| Compound | Case | Theory | Remark | Result |
|---|---|---|---|---|
| amorphous In-Ga oxide (In:Ga = 3:1) | O atom (bonded to 2 In and 2 Ga at 1.94 to 2.36 Å), defect-free, quenched sample 8 | HSE06 on r²SCAN geometries | such values missed their lab check; a learned potential made the glass | quadrupole coupling C_Q of ¹⁷O -4.23 MHz |
| amorphous In-Ga mixed oxide with a molar In-to-Ga ratio of 1:2 | O atom (bonded to 1 In and 2 Ga; to 1 In and 3 Ga without the defect; 2.80 Å from the defect) at an O vacancy with one H 3.6 Å away (charge -1; as H on metal; the missing O was bonded to 1 In and 2 Ga; the metals nearest to the vacant site are In at 1.5 Å, Ga at 1.7 Å, In at 2.5 Å, Ga at 3.0 Å and Ga at 3.3 Å) | HSE06 on r²SCAN geometries | such values missed their lab check; a learned potential made the glass; metals trap two of the electrons, and in HSE06 such forms are almost never as stable as charge +1 | quadrupole coupling C_Q of ¹⁷O 4.12 MHz |
| amorphous In-Zn oxide (In:Zn = 2:1) | O atom (bonded to 3 In and 1 Zn; 3.46 Å from the defect) at interstitial H (charge -1; as a hydroxyl; nearest metals Zn at 2.4 Å, In at 2.5 Å, Zn at 2.8 Å, Zn at 2.8 Å and Zn at 2.9 Å) | r2SCAN meta-GGA | such values missed their lab check; a learned potential made the glass; it may ionize in a larger cell; metals trap two of the electrons, and in HSE06 such forms are almost never as stable as charge +1; includes a lasting rearrangement of the glass | quadrupole coupling C_Q of ¹⁷O -2.47 MHz; field-gradient asymmetry η 0.46 |
| amorphous InGaZnO4 | O atom (bonded to 1 In, 1 Ga and 1 Zn; 2.73 Å from the defect) at an O vacancy holding one H (charge -1; as H on metal; the missing O was bonded to 1 In, 2 Ga and 1 Zn; nearest metals Ga at 1.5 Å, Zn at 1.7 Å, In at 2.4 Å, Ga at 2.5 Å and Ga at 2.9 Å) | r2SCAN meta-GGA | such values missed their lab check; a learned potential made the glass; it may ionize in a larger cell; metals trap two of the electrons, and in HSE06 such forms are almost never as stable as charge +1 | quadrupole coupling C_Q of ¹⁷O 5.27 MHz; field-gradient asymmetry η 0.44 |
| amorphous 10:1:1 indium-gallium-zinc oxide | O atom (bonded to 3 In and 1 Zn; 3.84 Å from the defect) at interstitial H (charge -1; as a hydroxyl; nearest metals In at 2.4 Å, In at 2.7 Å, In at 2.8 Å, Ga at 2.9 Å and In at 3.4 Å) | r2SCAN meta-GGA | such values missed their lab check; a learned potential made the glass; the structure isn't a minimum in HSE06; it may ionize in a larger cell; metals trap two of the electrons, and in HSE06 such forms are almost never as stable as charge +1; includes a lasting rearrangement of the glass | quadrupole coupling C_Q of ¹⁷O 3.55 MHz; field-gradient asymmetry η 0.41 |
| amorphous In-Ga mixed oxide with a molar In-to-Ga ratio of 1:5 | O atom (bonded to 1 In and 2 Ga; 2.14 Å from the defect) at interstitial H (charge -1; as a hydroxyl; nearest metals Ga at 2.2 Å, Ga at 2.3 Å, Ga at 2.3 Å, Ga at 2.6 Å and Ga at 2.7 Å) | HSE06 on r²SCAN geometries | such values missed their lab check; a learned potential made the glass; metals trap two of the electrons, and in HSE06 such forms are almost never as stable as charge +1; includes a lasting rearrangement of the glass | quadrupole coupling C_Q of ¹⁷O 6.43 MHz |
| amorphous In-Zn mixed oxide with a molar In-to-Zn ratio of 1:1 | O atom (bonded to 1 In and 2 Zn; 3.26 Å from the defect) at an O vacancy with one H 4.1 Å away (charge -1; as H on metal; the missing O was bonded to 2 In and 2 Zn; the metals nearest to the vacant site are Zn at 1.6 Å, In at 1.8 Å, In at 2.5 Å, In at 3.1 Å and Zn at 3.3 Å) | HSE06 on r²SCAN geometries | such values missed their lab check; a learned potential made the glass; metals trap two of the electrons, and in HSE06 such forms are almost never as stable as charge +1 | quadrupole coupling C_Q of ¹⁷O 5.11 MHz |
| amorphous In-Ga mixed oxide with a molar In-to-Ga ratio of 2:1 | O atom (bonded to 1 In and 2 Ga; 2.59 Å from the defect) at interstitial H (charge -1; as H on metal; nearest metals Ga at 1.8 Å, In at 1.9 Å, Ga at 2.5 Å, Ga at 2.9 Å and Ga at 3.1 Å) | HSE06 on r²SCAN geometries | such values missed their lab check; a learned potential made the glass; usually not the lowest form at this charge | quadrupole coupling C_Q of ¹⁷O 6.62 MHz |
| amorphous 2:1:2 indium-gallium-zinc oxide | O atom (bonded to 1 In, 1 Ga and 1 Zn at 1.79 to 2.14 Å), defect-free, melt-quenched sample 7 | HSE06 on r²SCAN geometries | such values missed their lab check; a learned potential made the glass; the sign means little, as η is near 1 | quadrupole coupling C_Q of ¹⁷O 4.41 MHz |
| amorphous 3:1:1 indium-gallium-zinc oxide | O atom (bonded to 1 Ga and 2 Zn at 1.81 to 1.91 Å), defect-free, melt-quenched sample 6 | r2SCAN meta-GGA | such values missed their lab check; a learned potential made the glass | quadrupole coupling C_Q of ¹⁷O 5.18 MHz; field-gradient asymmetry η 0.46 |
| amorphous In-Ga-Zn oxide (In:Ga:Zn = 1:3:2) | O atom (bonded to 3 Ga; 3.51 Å from the defect) at an O vacancy (charge +2; the missing O was bonded to 1 In, 2 Ga and 1 Zn; nearest metals In at 2.0 Å, Ga at 2.3 Å, Zn at 2.4 Å, Ga at 2.4 Å and In at 2.7 Å) | LAK on r²SCAN geometries | such values missed their lab check; a learned potential made the glass; includes a lasting rearrangement of the glass | quadrupole coupling C_Q of ¹⁷O 4.78 MHz |
| amorphous 1:4:1 indium-gallium-zinc oxide | O atom (bonded to 2 In, 1 Ga and 1 Zn; 3.42 Å from the defect) at an O vacancy (charge 0; the missing O was bonded to 2 Ga; nearest metals Ga at 1.7 Å, Ga at 1.7 Å, Zn at 2.7 Å, Ga at 2.9 Å and Zn at 3.1 Å) | LAK on r²SCAN geometries | such values missed their lab check; a learned potential made the glass | quadrupole coupling C_Q of ¹⁷O -3.13 MHz |
| amorphous In-Ga-Zn oxide (In:Ga:Zn = 3:1:2) | O atom (bonded to 2 In and 2 Ga; 3.34 Å from the defect) at an O vacancy with one H 3.6 Å away (charge -1; as H on metal; the missing O was bonded to 3 In and 1 Ga; the metals nearest to the vacant site are Zn at 1.5 Å, Ga at 1.6 Å, In at 2.5 Å, Zn at 2.8 Å and Zn at 3.5 Å) | LAK on r²SCAN geometries | such values missed their lab check; a learned potential made the glass; it may ionize in a larger cell; metals trap two of the electrons, and in HSE06 such forms are almost never as stable as charge +1; the sign means little, as η is near 1 | quadrupole coupling C_Q of ¹⁷O 1.13 MHz |
| amorphous Ga-Zn mixed oxide with a molar Ga-to-Zn ratio of 5:1 | O atom (bonded to 2 Ga at 1.75 to 1.78 Å), defect-free, melt-quenched sample 5 | r2SCAN meta-GGA | such values missed their lab check; a learned potential made the glass | quadrupole coupling C_Q of ¹⁷O 5.11 MHz; field-gradient asymmetry η 0.69 |
| amorphous 2:1:1 indium-gallium-zinc oxide | O atom (bonded to 3 In and 1 Zn; 2.69 Å from the defect) at interstitial H (charge -1; as a hydroxyl; nearest metals Zn at 2.6 Å, Ga at 2.7 Å, In at 2.7 Å, In at 2.7 Å and Zn at 3.1 Å) | r2SCAN meta-GGA | such values missed their lab check; a learned potential made the glass; it may ionize in a larger cell; metals trap two of the electrons, and in HSE06 such forms are almost never as stable as charge +1 | quadrupole coupling C_Q of ¹⁷O 2.12 MHz; field-gradient asymmetry η 0.16 |
| amorphous 5:1:3 indium-gallium-zinc oxide | O atom (bonded to 2 In, 1 Ga and 1 Zn; 3.40 Å from the defect) at interstitial H (charge +1; as a hydroxyl; nearest metals Zn at 2.4 Å, Zn at 2.5 Å, Zn at 2.5 Å, In at 2.6 Å and In at 2.7 Å) | HSE06 on r²SCAN geometries | such values missed their lab check; a learned potential made the glass; the structure isn't a minimum in HSE06; includes a lasting rearrangement of the glass | quadrupole coupling C_Q of ¹⁷O 2.75 MHz |
| amorphous Ga-Zn mixed oxide with a molar Ga-to-Zn ratio of 2:1 | O atom (bonded to 2 Ga and 1 Zn; to 2 Ga without the defect; 3.27 Å from the defect) at interstitial H (charge +1; as a hydroxyl; nearest metals Ga at 2.3 Å, Ga at 2.4 Å, Ga at 2.6 Å, Ga at 3.3 Å and Ga at 3.3 Å) | HSE06 on r²SCAN geometries | such values missed their lab check; a learned potential made the glass | quadrupole coupling C_Q of ¹⁷O -6.60 MHz |
| non-crystalline Ga₂O₃ | O atom (bonded to 3 Ga; 3.63 Å from the defect) at an O vacancy (charge 0; the missing O was bonded to 3 Ga; nearest metals Ga at 1.4 Å, Ga at 1.6 Å, Ga at 2.3 Å, Ga at 3.1 Å and Ga at 3.6 Å) | LAK on r²SCAN geometries | such values missed their lab check; a learned potential made the glass | quadrupole coupling C_Q of ¹⁷O 4.35 MHz |
| amorphous In-Ga-Zn oxide (In:Ga:Zn = 3:2:1) | O atom (bonded to 3 In; 3.48 Å from the defect) at an O vacancy with one H 2.4 Å away (charge -1; as H on metal; the missing O was bonded to 1 In, 1 Ga and 2 Zn; the metals nearest to the vacant site are In at 1.7 Å, In at 1.9 Å, Ga at 2.5 Å, In at 2.5 Å and In at 3.4 Å) | LAK on r²SCAN geometries | such values missed their lab check; a learned potential made the glass; it may ionize in a larger cell; metals trap two of the electrons, and in HSE06 such forms are almost never as stable as charge +1 | quadrupole coupling C_Q of ¹⁷O 3.57 MHz |
| amorphous 2:3:1 indium-gallium-zinc oxide | O atom (neighbours Ga at 1.98 Å (which has 4 O), In at 2.16 Å (6 O), In at 2.33 Å (5 O), In at 2.56 Å (6 O); 2.78 Å from the defect) at interstitial H (charge -1; as H on metal; nearest metals Ga at 1.7 Å, In at 2.2 Å, Ga at 2.8 Å, Zn at 2.9 Å and In at 3.0 Å) | LAK on r²SCAN geometries | such values missed their lab check; a learned potential made the glass; usually not the lowest form at this charge; includes a lasting rearrangement of the glass | quadrupole coupling C_Q of ¹⁷O 2.67 MHz; field-gradient asymmetry η 0.68 |
| amorphous 2:1:3 indium-gallium-zinc oxide | O atom (bonded to 2 In and 1 Ga at 1.89 to 2.30 Å), defect-free, melt-quenched sample 3 | r2SCAN meta-GGA | such values missed their lab check; a learned potential made the glass | quadrupole coupling C_Q of ¹⁷O 4.99 MHz; field-gradient asymmetry η 0.05 |
| amorphous 1:1:2 indium-gallium-zinc oxide | O atom (bonded to 2 Ga and 1 Zn; 2.91 Å from the defect) at an O vacancy holding one H (charge -1; as H on metal; the missing O was bonded to 2 Ga and 1 Zn; nearest metals Ga at 1.5 Å, Ga at 1.7 Å, Zn at 2.1 Å, Zn at 3.2 Å and Zn at 3.4 Å) | LAK on r²SCAN geometries | such values missed their lab check; a learned potential made the glass; metals trap two of the electrons, and in HSE06 such forms are almost never as stable as charge +1 | quadrupole coupling C_Q of ¹⁷O 4.86 MHz |
| amorphous In-Zn mixed oxide with a molar In-to-Zn ratio of 1:2 | O atom (bonded to 3 In and 1 Zn; 3.39 Å from the defect) at an O vacancy with two H 4.1 and 4.2 Å away (charge 0; as two H on metals; the missing O was bonded to 4 In; the metals nearest to the vacant site are In at 2.3 Å, In at 2.6 Å, In at 2.6 Å, In at 2.8 Å and Zn at 3.0 Å) | r2SCAN meta-GGA | such values missed their lab check; a learned potential made the glass | quadrupole coupling C_Q of ¹⁷O 2.31 MHz; field-gradient asymmetry η 0.73 |
| amorphous 4:1:1 indium-gallium-zinc oxide | O atom (bonded to 2 In and 1 Ga; 3.76 Å from the defect) at interstitial H (charge +1; as a hydroxyl; nearest metals Ga at 2.7 Å, In at 2.7 Å, In at 2.8 Å, In at 2.9 Å and In at 3.0 Å) | LAK on r²SCAN geometries | such values missed their lab check; a learned potential made the glass; includes a lasting rearrangement of the glass | quadrupole coupling C_Q of ¹⁷O 3.42 MHz |